Calculated properties

formula	symmetry	method	result
ScVO3	Pnma	Boltzmann equation in the hybrid HSE06	fractional contribution of the wave-like channel to κ$_{ph}$ at T = 300 K (BTE, HSE06 force constants) 17.24 %; avg. phonon linewidth/frequency (300 K, BTE, HSE06) 2.99 %
tetragonal Zn$_{2}$GeS$_{4}$	No. 121	Boltzmann equation in the hybrid HSE06	fractional contribution of the wave-like channel to κ$_{ph}$ at T = 300 K (BTE, HSE06 force constants) 0.65 %; ratio of κ$_{L}$ along the most conductive direction to that along the least conductive at 300 K (Boltzmann transport, HSE06) 1.62; smallest principal value of the HSE06 BTE lattice thermal conductivity tensor at 300 K 10.49 W/mK; avg. phonon linewidth/frequency (300 K, BTE, HSE06) 1.46 %; Tr(κ$_{ph}$)/3 at 300 K at the HSE06 level 12.7 W/mK
double perovskite Ba2MnWO6	Fm-3m	Boltzmann equation in the hybrid HSE06	fractional contribution of the wave-like channel to κ$_{ph}$ at T = 300 K (BTE, HSE06 force constants) 8.91 %; avg. phonon linewidth/frequency (300 K, BTE, HSE06) 2.49 %
pyroxene-type BiGaO$_{3}$	-	Boltzmann equation in the hybrid HSE06	fractional contribution of the wave-like channel to κ$_{ph}$ at T = 300 K (BTE, HSE06 force constants) 16.16 %; κ$_{L}$,max/κ$_{L}$,min (HSE06, 300 K) 2.57; lowest principal lattice thermal conductivity κ$_{lat}$ at T = 300 K with the HSE06 hybrid functional 1.66 W/mK; mean phonon Γ/ω (HSE06, 300 K) 2.7 %; HSE06-BTE ⟨κ$_{l}$⟩ at 300 K 2.88 W/mK
orthorhombic Mg$_{2}$SnGeN$_{4}$	No. 31	Boltzmann equation in the hybrid HSE06	fractional contribution of the wave-like channel to κ$_{ph}$ at T = 300 K (BTE, HSE06 force constants) 0.33 %; ratio of κ$_{L}$ along the most conductive direction to that along the least conductive at 300 K (Boltzmann transport, HSE06) 1.40; smallest principal value of the HSE06 BTE lattice thermal conductivity tensor at 300 K 43.55 W/mK; avg. phonon linewidth/frequency (300 K, BTE, HSE06) 0.39 %; HSE06-BTE ⟨κ$_{l}$⟩ at 300 K 53.48 W/mK; isotropically averaged κ$_{ph}$ for 20 nm grains at 300 K at the HSE06 level 7.37 W/mK
cubic ZrAuIn	No. 216	Boltzmann equation in the hybrid HSE06	fractional contribution of the wave-like channel to κ$_{ph}$ at T = 300 K (BTE, HSE06 force constants) 0.49 %; ratio of κ$_{L}$ along the most conductive direction to that along the least conductive at 300 K (Boltzmann transport, HSE06) 1.00; smallest principal value of the HSE06 BTE lattice thermal conductivity tensor at 300 K 13.61 W/mK; avg. phonon linewidth/frequency (300 K, BTE, HSE06) 0.48 %; Tr(κ$_{ph}$)/3 at 300 K at the HSE06 level 13.61 W/mK
cubic Sm$_{2}$Sn$_{2}$O$_{7}$	No. 227	Boltzmann equation in the hybrid HSE06	fractional contribution of the wave-like channel to κ$_{ph}$ at T = 300 K (BTE, HSE06 force constants) 12.37 %; ratio of κ$_{L}$ along the most conductive direction to that along the least conductive at 300 K (Boltzmann transport, HSE06) 1.00; smallest principal value of the HSE06 BTE lattice thermal conductivity tensor at 300 K 3.82 W/mK; avg. phonon linewidth/frequency (300 K, BTE, HSE06) 3.57 %; HSE06-BTE ⟨κ$_{l}$⟩ at 300 K 3.82 W/mK; isotropically averaged κ$_{ph}$ for 20 nm grains at 300 K at the HSE06 level 1.68 W/mK
rhombohedral Y$_{2}$CSe	No. 166	Boltzmann equation in the hybrid HSE06	fractional contribution of the wave-like channel to κ$_{ph}$ at T = 300 K (BTE, HSE06 force constants) 1.56 %; ratio of κ$_{L}$ along the most conductive direction to that along the least conductive at 300 K (Boltzmann transport, HSE06) 1.03; smallest principal value of the HSE06 BTE lattice thermal conductivity tensor at 300 K 8.89 W/mK; avg. phonon linewidth/frequency (300 K, BTE, HSE06) 1.80 %; Tr(κ$_{ph}$)/3 at 300 K at the HSE06 level 8.97 W/mK